Simulation summary

Crystal  Space group  Case  Theory  Remark  Result  measured
wurtzite AlN  P6_3mc, hexagonal  temperature: 300  Boltzmann equation in PET-MAD, on a structure that the potential relaxed and DFT didn't  -  average κ_L at 300 K (MLIP, BTE) 284.59 W/(m·K); largest eigenvalue of the κ_l tensor at 300 K (MLIP + BTE) 286.62 W/(m·K); lowest directional lattice thermal conductivity at 300 K from the Boltzmann transport equation with a machine-learning interatomic potential 280.54 W/(m·K); MLIP-based Boltzmann-transport lattice thermal conductivity anisotropy (highest/lowest direction) at 300 K 1.02; mean lattice contribution to the thermal conductivity at 300 K with all elements monoisotopic (Boltzmann equation, machine-learnt potential) 284.84 W/(m·K); mean relative phonon linewidth at 300 K (BTE, machine-learning potential) 0.21 %  thermal conductivity 285 W/(m K) (hexagonal)
rock-salt ZnO  Fm-3m  -  HSE06  -  calculated direct gap E_g^dir 3.96 eV  ZnO (wurtzite, P63mc): band gap 3.37 eV (bulk)
Sn(C2H6)(HF)2F2·2H2O  P1, triclinic  (01-1) face  r2SCAN+rVV10  perhaps lowered by a distortion  surface formation energy 0.16 J m-2  -
LaSbTe  P2_1/m, monoclinic  -  optB86b-vdW  -  crystallographic density D_x 6.96 g/cm3; E_hull (compound itself excluded from the hull) -88 meV per atom; total density of states (TDOS) at E_F 0.15 per eV per atom  -